Calculations on triclinic NiSi2O5 [P1, #1] with r2SCAN+U yield an enthalpy of formation of -2.61 eV/atom.
Calculations on orthorhombic Mo4Te3 [Cccm, #66] with r2SCAN+rVV10 yield an enthalpy of formation of 0.01 eV/atom.
With r2SCAN, we obtain for Nd2Tb4O8(O2) [C2/m] an enthalpy of formation of -3.53 eV/atom.
Calculations on rhombohedral Bi3ScO6 [R-3, #148] with r2SCAN yield an enthalpy of formation of -1.87 eV/atom.
Calculations on monoclinic phosphorus pentoxide (P2O5) [P21/m, #11] with r2SCAN+rVV10 yield an enthalpy of formation of -2.13 eV/atom. Experiment gives P4O10 (hexagonal, R3c) a formation enthalpy of -2984 kJ/mol, or -2.2091 eV/atom (single crystal, 298.15 K, relative to white phosphorus).
Calculations on cubic Cr2CoGa [F-43m, #216] with r2SCAN yield an enthalpy of formation of -0.01 eV/atom.
Calculations on ZnAl2TaS6 [Cm] with r2SCAN+rVV10 yield an enthalpy of formation of -1.19 eV/atom.
With r2SCAN, we obtain for orthorhombic AuTaO4 [Pmma, #51] an enthalpy of formation of -1.83 eV/atom.
With r2SCAN+rVV10, we obtain for tetragonal NbCo2CdP3 [P4/nmm, #129] an enthalpy of formation of -0.41 eV/atom.
With r2SCAN, we obtain for orthorhombic CaOs2O6 [Pnma, #62] an enthalpy of formation of -1.70 eV/atom.
Calculations on rhombohedral Al4C7 [R-3m, #166] (ISPIN = 1) with r2SCAN+rVV10 yield an enthalpy of formation of 0.18 eV/atom.
With r2SCAN, we obtain for Sr3GeO4 [P21/m] an enthalpy of formation of -2.62 eV/atom.
With r2SCAN+U, we obtain for monoclinic GaV2O4 [C2/c, #15] an enthalpy of formation of -2.35 eV/atom.
Calculations on monoclinic ScAl3O6 [P21/c, #14] with r2SCAN yield an enthalpy of formation of -3.39 eV/atom.
Calculations on orthorhombic Co5GaB2 [Immm, #71] with r2SCAN yield an enthalpy of formation of -0.11 eV/atom.
With r2SCAN+rVV10, we obtain for trigonal Er(OH)Se [P3m1, #156] an enthalpy of formation of -2.17 eV/atom.